Simulation summary

the reaction HCO* → CH* + O* on Si-terminated C54-TiSi2(111)
functional: r2SCAN+rVV10//rev-vdW-DF2
remark: not checked against measurements
ΔE_rxn (species adsorbed separately): -1.41 eV

ring cleavage of surface-bound cyclo[CCCHCHCCHCHCH] to give the open-chain species CCHCHCHCCHCHC* on Rh(111)
functional: rev-vdW-DF2
remark: not checked against measurements
ΔE_rxn (species adsorbed separately): -0.56 eV

H-covered Si₀.₅Ge₀.₅(001)-(2×1) under −2.0% epitaxial strain, commensurate with Si, reaction H(g) + H* → H2(g) (abstraction by a radical) at a surface Si atom, surface cell area 2.36 nm²
functional: RPBE//r2SCAN+rVV10
remark: not checked against measurements; one random arrangement of the alloy
reaction energy from separated reactants to separated products: -1.22 eV
pre-desorption reaction energy, from separated reactants to adsorbed products: -1.22 eV
desorption energy of the gaseous product: 0.00 eV

the reaction CH3O* → HCHO* + H* on Al/Co-terminated CoAl(110)
functional: rev-vdW-DF2
remark: not checked against measurements
ΔE_rxn (species adsorbed separately): -0.16 eV

a-Al₂O₃ (7.2 OH/nm²), reaction O-H* + MoO2Cl2 → O-MoO2Cl* + HCl at a full inhibitor layer of butylamine (bound by BuNH2 + OH* → C4H10N* + H2O; 3.6 per nm²), less one molecule per cell,, 1.11 nm² surface unit cell
functional: optB88-vdW//r2SCAN+rVV10
remark: not checked against measurements; one patch of a glass that a learned potential made; the slab has a lower form
energy of the adsorbed products relative to the separated reactants: -1.08 eV

CH₃I(ads) → CH₃(ads) + I(ads) on the Mo(111) surface
functional: rev-vdW-DF2
remark: not checked against measurements
ΔE_rxn (species adsorbed separately): -2.15 eV

stepped Si(001)-(2×1) with rebonded SB steps, H-terminated except at the reaction site, reaction BH2* + H* → BH* + H2(g) (elimination from an adsorbed fragment; the group's H leaves with the other site's H) at two neighbouring rebonded atoms at a step's foot (Si-BH2 and Si-H), surface cell area 4.73 nm²
functional: rev-vdW-DF2//r2SCAN+rVV10
remark: not checked against measurements; the initial surface has a lower form; the surface rearranged as it relaxed
ΔE_r at the best site identified, products at infinite separation: 0.76 eV

amorphous HfO2 with 6.7 OH per nm², reaction imidazole → N2C3H3* + H* (by N-H scission), 1.19 nm² cell
functional: rev-vdW-DF2//r2SCAN+rVV10
remark: not checked against measurements; one patch of a glass that a learned potential made
energy of the adsorbed products relative to the separated reactants: -0.68 eV

splitting of HCOOH* into co-products HCO* and OH* on the (0001) face of ruthenium
functional: r2SCAN+rVV10//rev-vdW-DF2
remark: not checked against measurements
ΔE_rxn (species adsorbed separately): -0.65 eV

CHCHCH* → C₂H₂* + CH* on Ni/Si-terminated NiSi(111)
functional: optB88-vdW//rev-vdW-DF2
remark: not checked against measurements
ΔE_rxn (species adsorbed separately): 0.27 eV

H₂O(ads) → OH(ads) + H(ads) on Si-terminated CoSi₂(111)
functional: r2SCAN+rVV10//rev-vdW-DF2
remark: not checked against measurements
ΔE_rxn (species adsorbed separately): -0.87 eV

4H-SiC(0001) slab with the remaining surface sites capped by H atoms, reaction CH3* + H* → CH2* + H2(g) (elimination from an adsorbed fragment; the group's H leaves with the other site's H, and its C atom bonds to that site) at two neighbouring top atoms (Si-CH3 and Si-H), 0.98 nm² surface cell
functional: rev-vdW-DF2//r2SCAN+rVV10
remark: not checked against measurements
reaction energy to the separated products: 2.46 eV
reaction energy (to the adsorbed products, before desorption): 2.41 eV
desorption energy of the gas-phase product: 0.05 eV

bond scission of adsorbed Al(CH₃)₂F that gives Al(CH₃)F* and CH₃* on the Al-terminated (110) surface of Al₃Ta
functional: optB88-vdW//rev-vdW-DF2
remark: this method puts whole depositions too far uphill
ΔE_rxn (species adsorbed separately): 0.25 eV

a-SiO₂ (4.1 OH/nm²), reaction O-H* + SiMe2(nOct)(NMe2) → O-SiMe2(nOct)* + HNMe2 (SiMe2(nOct)(NMe2) = (dimethylamino)dimethyl(octyl)silane), 2.90 nm² surface unit cell
functional: rev-vdW-DF2//r2SCAN+rVV10
remark: not checked against measurements; one patch of a glass that a learned potential made; the gaseous product is hardly bound there; the slab has a lower form
energy of the adsorbed products relative to the separated reactants: -0.59 eV

Co (0001), bare, reaction [C2H5O]* + HfCl4 → Cl* + [C2H5O]HfCl3 at a full inhibitor layer of ethanol (bound by EtOH → C2H5O* + ½ H2; 5.4 per nm²), 1.47 nm² surface unit cell
functional: optB88-vdW//r2SCAN+rVV10
remark: not checked against measurements
energy of the adsorbed products relative to the separated reactants: -1.05 eV
reaction energy from the separated reactants to the separated products: -0.32 eV

Cu (111), bare, reaction HfCl4 → HfCl3* + Cl*, 0.88 nm² surface unit cell
functional: optB88-vdW//r2SCAN+rVV10
remark: not checked against measurements
energy of the adsorbed products relative to the separated reactants: -0.77 eV

F-terminated m-ZrO₂(1̄11) (18.0 F nm⁻²), ligand transfer F* + HBr → Br* + HF, which hands Br to a top Zr atom (originally bonded to 5 F and 3 O), surface unit cell of 1.33 nm²
functional: r2SCAN+rVV10
remark: not checked against measurements; the ligand ends on another atom; the starting site has a lower form; the surface is metastable, as it has a lower form
reaction energy from the separated reactants to the separated products: 0.35 eV

reaction Ti(CH3CH(CH3)O)2(NH3)* → Ti(CH3CH(CH3)O)(NH3)* + CH3CH(CH3)O* on N/Ti-terminated TiN(100)
functional: RPBE//rev-vdW-DF2
remark: this method puts whole depositions too far uphill
ΔE_rxn (species adsorbed separately): 1.27 eV

Ir(CH₂CHCH₂)(CO)₃* → Ir(CO)₃* + CH₂CHCH₂* on Al/Ir-terminated IrAl(110)
functional: RPBE//rev-vdW-DF2
remark: this method puts whole depositions too far uphill
ΔE_rxn (species adsorbed separately): -0.65 eV

CHCH(O)CHC* + O* → CCHCH(C)O* + OH* on Ir(111)
functional: r2SCAN+rVV10//rev-vdW-DF2
remark: not checked against measurements
ΔE_rxn (species adsorbed separately): 0.22 eV

a-AlOF, ligand transfer F* + TiCl4 → Cl* + TiFCl3, which hands Cl to a top Al atom (originally bonded to 4 F and 2 O), surface unit cell of 1.39 nm²
functional: HSE06-D3(BJ)//r2SCAN+rVV10
remark: not checked against measurements; one site of one small amorphous model; the product has a lower form; the starting site has a lower form
reaction energy from the separated reactants to the separated products: 1.14 eV
product desorption energy: 1.79 eV

dissociation of adsorbed Ta(NH)Br₂ to adsorbed TaBr₂ and NH on N-terminated ε-TaN(101̄1)
functional: optB88-vdW//rev-vdW-DF2
remark: this method puts whole depositions too far uphill
ΔE_rxn (species adsorbed separately): 0.56 eV

HCO(ads) → CO(ads) + H(ads) on Al-terminated RuAl(100)
functional: RPBE//rev-vdW-DF2
remark: not checked against measurements
ΔE_rxn (species adsorbed separately): 0.13 eV

bare W(110), reaction C5H5* + H* → CpH (ligand's removal by adsorbed hydrogen; following CpH → C5H5* + H*), 1.13 nm² cell
functional: RPBE//r2SCAN+rVV10
remark: not checked against measurements
ΔE_rxn (separated products): 1.75 eV
reaction energy to the adsorbed products, before desorption: 0.75 eV
desorption energy of the gaseous product: 1.00 eV